First-principles data

rhombohedral Mn$_3$P$_2$ in R32, no. 155 by DFT-r2SCAN => magnetization allowing for noncollinear spins 0.00 T, ΔE = E(FM) − E(lowest order, noncollinear included) 285 meV per magnetic atom